[r²SCAN] CrRh₄ (I4/m): formation energy = -0.1 eV atom⁻¹
[optB86b-vdW] Cl₄Zr (P2/c): total magnetic moment per atom = 0.0 μB per atom